DFT results

Formula, Space group, Method, Result
BaScGa, P4/nmm, DFT (r2SCAN), mean Bader charge (Ba) 1.05 e; mean Bader charge (Sc) 1.38 e; mean Bader charge (Ga) -2.43 e
NbP, I41md, DFT (r2SCAN), mean Bader charge (Nb) 1.23 e; mean Bader charge (P) -1.23 e
orthorhombic ZrCoAl4, Pmma, DFT (r2SCAN), mean Bader charge (Zr) 1.23 e; mean Bader charge (Co) -4.58 e; mean Bader charge (Al) 0.84 e
monoclinic CsAuBr4, P21/c, r2SCAN+rVV10, mean Bader charge (Cs) 0.85 e; mean Bader charge (Au) 0.53 e; mean Bader charge (Br) -0.34 e